DFT results

DFT-r2SCAN predicts that hexagonal Fe₃Sn (remark: doubtful: two programs disagree under PBEsol) has a shortest Fe–neighbor distance in the first coordination shell of 2.477 angstrom.